Formula  Symmetry  Theory  Remark  Energy of mixing from Ti3WZn2 and Sc3WZn2 in the P4/mmm structure [meV/atom]
ScTi₅W₂Zn₄  I4/mmm, no. 139  r²SCAN+D3(BJ)-ATM  doubtful: the cell and its end members may not have kept one structure  -37.99